{"compound": "amorphous SiO2 with 4.1 OH per nm²", "system": "RuO4 adsorbed on a full inhibitor layer of 1,2,4-triazole (bound by triazole + OH* → C2H2N3* + H2O; 3.4 per nm²), 1.45 nm² cell", "method": "r2SCAN+rVV10", "remark": "not checked against measurements; one patch of a glass that a learned potential made; the slab has a lower form", "adsorption energy for molecular (undissociated) adsorption, negative if favourable [eV]": -0.54}
{"compound": "AlCl2 adsorbed on Al-terminated RuAl(100)", "method": "r2SCAN+rVV10//rev-vdW-DF2", "remark": "the same calculation in rev-vdW-DF2 missed its lab check", "formation energy E_f with respect to solid aluminum and gaseous HCl and H2 [eV]": -3.20}
{"compound": "Ta2AlC", "space_group": "P63/mmc", "method": "optB86b-vdW on r2SCAN geometries", "heat of formation (against diamond) [eV/atom]": -0.57}
{"compound": "dissociation of gaseous Ru(OH) into Ru and OH", "method": "ωB97M-V//ωB97X-D3(BJ)", "remark": "not checked against measurements; an atom's spin-orbit lowering may be too small", "0 K bond dissociation energy [eV]": 3.45}
{"compound": "beta-Si3N4", "system": "Ti in an interstitial position, at the global minimum of its migration energy profile", "method": "r2SCAN", "remark": "the supercell may bias an open shell's anisotropy; not checked against measurements", "minimum principal component of the elastic dipole tensor, charge state +2, Fermi level at the valence band maximum (positive for expansion) [eV]": 1.9, "P2 (principal elastic dipole components ordered P1 ≤ P2 ≤ P3, positive = expansive), q = +2, EF = E_VBM [eV]": 5.8, "P_max(q = +2, EF = E_VBM), largest eigenvalue of the elastic dipole tensor (positive = expansion) [eV]": 5.8}
{"compound": "amorphous indium-gallium oxide (2:1 In:Ga)", "system": "In atom (neighbours O at 2.09, 2.10, 2.16 and 2.16 Å; H at 1.91 Å; nearest metal In at 3.19 Å; 1.91 Å from the defect) at interstitial H (charge -1; as H on metal; nearest metals In at 1.9 Å, In at 1.9 Å, Ga at 2.5 Å, Ga at 2.6 Å and In at 3.2 Å)", "method": "HSE06 on r2SCAN geometries", "remark": "such values missed their lab check, which had only other elements; a learned potential made the glass; usually not the lowest form at this charge; includes a lasting rearrangement of the glass", "C_Q(¹¹⁵In) [MHz]": 278, "electric-field-gradient (EFG) asymmetry η": 0.55}
{"compound": "bare amorphous HfO2 surface", "system": "etch step HCl(g) → Cl (on 1 Hf) + H (on 1 O) (HCl splitting its H-Cl bond, starting over Hf and O), 1.19 nm² slab cell", "method": "HSE06-D3(BJ)//r2SCAN+rVV10", "remark": "not checked against measurements; one patch of a glass that a learned potential made", "initial-state adsorption energy E_ads (negative values indicate binding) [eV]": -0.40, "ΔE_rxn (separated reactants → product) [eV]": -2.29}
{"compound": "cyclo[BBB] adsorbed on Rh(211)", "method": "rev-vdW-DF2", "remark": "this method missed its lab check", "formation energy relative to BH3(g) and H2(g) [eV]": -4.13}
{"compound": "2H-MoS2", "system": "complex of a N-for-S substitution and a Nb-for-Mo substitution, 2H polytype, at the measured lattice, charge 0, Cs symmetry, local vibrational mode: the 4th highest of 4, mostly of atoms other than the defect's N, in a phonon gap", "method": "r2SCAN", "remark": "its lab check passed, but had no case like this", "harmonic vibrational frequency [cm^-1]": 259, "ν̃_harm (¹⁴N → ¹⁵N at the defect's N) [cm^-1]": 259}
{"compound": "hydrogenated amorphous carbon (a-C:H) with 36% H (modelled as C96H54)", "system": "one H2O molecule, at one cell's bottleneck, in a ring of 17 C atoms, centred 1.56 Å from the nearest atom of the undisturbed glass, closest contact O to H 1.92 Å, at the transition state", "method": "r2SCAN+rVV10", "remark": "the glass is a bond-switching model; for the intact gas, which may also react with the glass", "7th highest harmonic frequency of the guest (host atoms fixed) [cm^-1]": 310, "8th highest harmonic frequency of the guest (host atoms fixed) [cm^-1]": 280}
{"compound": "Y-doped rocksalt Al0.67Sc0.33N with 12.5% of the cation sites substituted", "system": "zero pressure, one Al26Sc16Y6N48 SQS", "method": "r2SCAN+rVV10", "effective coordination number of nitrogen": 5.4, "mean bond distance of N to its bonded neighbours [Å]": 2.132}
{"compound": "P substituting for Si at the coincidence interface of Si-terminated CoSi2(111) with Ti(0001)", "system": "one solute atom per 0.86 nm², matched at 7:12 surface cells, rotated by 10.9°, Ti strained by -2.2% and -2.2%", "method": "r2SCAN", "remark": "not checked against measurements; an idealized interface, with no sites tried inside the Ti; the partner has distorted; the fracture surfaces are metastable; the host has moments that may be an artifact; the interface was relaxed in a higher electronic state; the conductor would break within itself first", "free-surface segregation energy from a substitutional site in bulk CoSi2 (negative if bound) (solute on the Ti fracture surface) [eV]": -0.55}
{"compound": "6-atom Ni cluster on the Ta(110) surface", "system": "no reaction with the surface", "method": "r2SCAN+rVV10", "remark": "this method missed its lab check", "energy of the heaped or upright form less the flat-lying form [eV]": 1.63}
{"compound": "amorphous indium-zinc oxide (1:3 In:Zn)", "system": "O atom (bonded to 3 In and 2 Zn; 3.48 Å from the defect) at interstitial H (charge +1; as a hydroxyl; nearest metals Zn at 2.4 Å, Zn at 2.5 Å, Zn at 2.5 Å, Zn at 2.5 Å and In at 2.6 Å)", "method": "HSE06 on r2SCAN geometries", "remark": "such values missed their lab check; a learned potential made the glass; the sign means little, as η is near 1", "¹⁷O quadrupole coupling constant (C_Q) [MHz]": 1.63}
{"compound": "defect complex of Mg_In and H near the interface of amorphous HfO2 on amorphous In3GaZn2O8", "system": "distance from interface 1 into the amorphous In3GaZn2O8: 3.2 Å", "method": "HISS", "remark": "one site in one model; not checked against measurements", "energy required to remove the H atom to a free neutral atom at fixed defect charge 0 [eV]": 4.72, "hydrogen binding energy (positive when bound, relative to the free atom) for EF at the top of the valence band of amorphous In3GaZn2O8 [eV]": 5.24, "dissociation energy for release of a free H atom, EF at midgap of a-In3GaZn2O8 [eV]": 4.24, "binding energy of H relative to a free H atom (positive if bound), Fermi level at the CBM of amorphous In3GaZn2O8 [eV]": 2.64}
{"compound": "bare Mo(110) surface", "system": "MoO2Cl2 adsorbed on a full inhibitor layer of trimethoxy(propyl)silane (bound by Si(nPr)(OMe)3 → SiC5H13O2* + CH2O* + ½ H2; 2.0 per nm²), in-plane cell area 1.54 nm²", "method": "transition-state theory on optB88-vdW//r2SCAN+rVV10", "remark": "not checked against measurements; it binds more strongly between the inhibitors; the adsorbed precursor is ionized, so this holds only at about one per cell; with estimated vibrations", "molecular desorption activation energy from the local Arrhenius slope at 400 °C [eV]": 1.03, "base-10 logarithm of the rate constant for desorption of the intact molecule in s⁻¹ at 250 °C": 6.4, "base-10 logarithm of the rate constant for desorption of the intact molecule in s⁻¹ at 400 °C": 8.7, "base-10 logarithm of the rate constant for desorption of the intact molecule in s⁻¹ at 550 °C": 10.1}
{"compound": "bare Ru(0001)", "system": "reaction Mo(cht)(CO)3 → C10H7MoO3* + H* (by C-H scission; Mo(cht)(CO)3 = tricarbonyl(cycloheptatriene)molybdenum), 1.01 nm² cell, gas at 10 Pa", "method": "transition-state theory on r2SCAN+rVV10", "remark": "this method missed its lab check on sticking probabilities; other bonds change too", "log kb (base 10, backward reaction, s⁻¹) at 250 °C": 5.4}
{"compound": "ABC-type thermal CoAl ALD on Al/Co-terminated CoAl(110) (A = CoCl2, B = Al(N(CH3)2)3, C = H2)", "system": "doses: 10 Pa for 2 s then 100 Pa for 10 s then 100 Pa for 10 s, with 5 s purges", "method": "a mean-field microkinetic model on r2SCAN+rVV10//rev-vdW-DF2 (worse than guessing on published processes)", "remark": "this model missed its lab check; growth from the precursor alone may be false; the slab's lower magnetic state isn't used; self-limited growth, off the film's composition", "net growth per cycle (GPC) of Al at 200 °C [atoms/nm²]": 1.9, "net growth per cycle (GPC) of Co at 200 °C [atoms/nm²]": 8.3}
{"compound": "gas-phase ion-pair formation e⁻ + SnCl2(NEtMe) → SnCl2⁻ + NEtMe⁺ (rearranged) + e⁻", "method": "ωB97M-V//ωB97X-D3(BJ)", "remark": "not checked against measurements", "thermodynamic threshold energy at 0 K [eV]": 4.63}
{"compound": "clean In2O3(111) surface of the bixbyite phase", "system": "reaction In(OCH3)3* + 3 H* (on O) → In vacancy holding 3 H + In(OCH3)3(g) at a top In atom (originally bonded to 5 O), 1.78 nm² slab cell", "method": "r2SCAN+rVV10", "remark": "not checked against measurements; a state may be metastable", "energy change on desorption of the etch product [eV]": 5.14}
{"compound": "CH2CN(ads) → CH2(ads) + CN(ads) on TaSi2(10-12) with Si termination", "method": "optB88-vdW//rev-vdW-DF2", "remark": "not checked against measurements; the surface itself rearranges", "reaction energy E_rxn, non-interacting separate adsorbates [eV]": -0.06}
{"compound": "InP(110) slab, initially bare, with Cl surface coverage of 5.4 atoms per square nanometre", "system": "removal of one surface atom as PCl3(g), 1.47 nm² slab cell", "method": "RPBE//r2SCAN+rVV10", "remark": "not checked against measurements; a rebuilt layer, which a real surface needn't reach; an upper bound", "energy cost of removal at the easiest site found, with any ligands abstracted from the surface [eV]": 1.71}
{"compound": "the reaction Mo(NH2)(OH)* → MoO(NH2)* + H* on Mo/N-terminated β-Mo2N(001)", "method": "optB88-vdW//rev-vdW-DF2", "remark": "this method puts whole depositions too far uphill; the program warned about an electronic state", "reaction energy E_rxn, non-interacting separate adsorbates [eV]": -0.69}
{"compound": "zinc-blende AlAs", "space_group": "F-43m", "system": "Cu on Al's site", "method": "r2SCAN", "Bader charge of the Cu atom in charge state -2 [e]": 0.22}